DFT results

- Mo₆IrGe in Pm3̄, (111)-oriented surface: r2SCAN meta-GGA surface energy 3.0 J/m2
- cubic perovskite SrVO₃, (211)-oriented surface: r2SCAN meta-GGA surface energy 1.0 J/m2
- TiRuSi in Pnma, (101)-oriented surface: r2SCAN meta-GGA surface energy 2.1 J/m2
- Ba13La2Ti16O48 in R3m, (10-14) surface: r2SCAN meta-GGA surface energy 1.3 J/m2